Formula  Space group  Case  Method  Result
Sc3Se2S2  C2/m  -  DFT (r2SCAN)  theoretical density 3.97 g/cm3; energy relative to competing phases 2 meV atom⁻¹; DOS at the Fermi level 0.29 per eV per atom
orthorhombic CuInSeS  Pmm2, no. 25  temperature: 300  hybrid DFT (HSE06)  phonon thermal conductivity along c at 300 K from Boltzmann transport calculations with the HSE06 hybrid functional 6.68 W/m·K
rhombohedral CoTi2NbS6 (cobalt titanium niobium sulfide)  R-3, no. 148  -  DFT (r2SCAN)  maximum local magnetic moment 1.76 Bohr magnetons; volume magnetization μ0M 0.05 T; absolute spin polarisation at the Fermi level 30 %; lowest energy among non-FM spin configurations, referenced to FM 23 meV per magnetic atom
CaCdO2  P4/mmm  -  DFT (r2SCAN)  formation enthalpy -2.25 eV/atom
orthorhombic niobium digermanide (NbGe2)  Pnma, no. 62  -  DFT (r2SCAN)  atomic volume 17.0 Å3/atom
hexagonal Ba(N3)F  P6_3/mmc, no. 194  -  hybrid DFT (HSE06)  formation enthalpy -1.25 eV/atom
rhombohedral KZnGa3P4 (potassium zinc gallium phosphide)  R3m, no. 160  -  DFT (PBEsol)  shear modulus of elasticity 37 GPa; Young's modulus 93 GPa
CaSiTeO6  P312  -  DFT (r2SCAN)  formation enthalpy -2.31 eV/atom